Simulation summary

compound & case & method & remark & ²H quadrupole coupling constant C_Q [MHz] & quadrupolar asymmetry parameter ηQ \\
\hline
amorphous oxide with a metal composition of In:Ga:Zn = 2:1:3 & H atom (neighbours Zn at 1.67 Å (which has 3 O), Ga at 1.81 Å (4 O); nearest O at 2.37 and 2.53 Å) at interstitial H (charge -1; as H on metal; nearest metals Zn at 1.7 Å, Ga at 1.8 Å, In at 2.6 Å, Ga at 3.0 Å and Zn at 3.0 Å) & DFT (r2SCAN) & such values missed their lab check, which had only other elements; a learned potential made the glass; usually not the lowest form at this charge & 0.070 & 0.05 \\